Calculated properties

Y2HfIn3 (P4/mmm); PET-OMAD-S (machine-learned potential); shear modulus (VRH average) 38.61 GPa; Hill-averaged Young's modulus 97.46 GPa; elastic stiffness c11 104.7 GPa; elastic stiffness c12 42.71 GPa; elastic stiffness c13 50.78 GPa; elastic stiffness c33 119.8 GPa
tetragonal ordered AlAs0.25Sb0.75 (I-42m); PET-OMat-S (machine-learned potential); shear modulus (VRH average) 30.58 GPa; Hill-averaged Young's modulus 76.74 GPa; elastic stiffness c11 80.08 GPa; elastic stiffness c12 38.03 GPa; elastic stiffness c13 38.20 GPa; elastic stiffness c33 79.95 GPa